Calculated properties

bare W(110), surface W atom (bonded to 10 W, and to C and O of the adsorbate; 0.1 Å above the adsorbate-free surface's top heavy atom) beside the adsorbed product of the step Cu(acac)2 → Cu(acac)* + acac*, coverage 0.88 per nm²
functional: RPBE ΔSCF on r²SCAN+rVV10 geometries
remark: its lab check passed, but had no case like this; the product may have lower forms
BE(W 4f7/2) relative to the Fermi edge with single-line experimental calibration: 31.42 eV
tungsten 4f7/2 core-electron binding energy shift (ΔCEBE) from the same level in the substrate: 0.03 eV